Simulation summary

formula; space group; system; theory; energy relative to the unstrained structure [meV/atom]; average in-plane stress (tensile positive) [GPa]
GeSi2O6; C2; +1.2% biaxial strain in the (010) plane; PET-OMAD-S (machine-learned potential); 1.172; 1.161